Calculated properties

rMS-RPBEl predicts that MoCo3SiGe3 [P1] (remark: doubtful: it includes the strain energy of another functional's geometry) has an energy of mixing from MoCo3Si4 and MoCo3Ge4 in the R3 structure of 24.79 meV/atom.